Within MACE-MPA-0 (machine-learned potential), TaNiSi4 [R-3m] is found to have a Hill shear modulus of 59.94 GPa, a modulus of elasticity (Hill average) of 157.6 GPa, an elastic stiffness c11 of 178.6 GPa, an elastic stiffness c12 of 105.1 GPa, an elastic stiffness c13 of 105.3 GPa and an elastic stiffness c33 of 333.4 GPa. Within GGA-PBE, Mg4ReN4 [P-43m] is found to have a magnetic moment of 0.23 μB per atom. Within rSCAN, stishovite (silicon dioxide) [No. 136] is found to have a formation enthalpy of -2.94 eV atom⁻¹. When SiO2 (P42/mnm) is measured, the formation enthalpy is -874.4 kJ/mol (stishovite, 298 K). Li2NiO4Zr [No. 12] (-1.6% [010] uniaxial strain) was studied in GGA-PBE, where its m_h* (harmonic average over directions) equals 1.431 m_e, its largest single-site spin moment (m_max) equals 1.514 μB, its elastic strain energy equals 2.229 meV per atom and its axial stress under uniaxial loading (tensile positive) equals -4.195 GPa.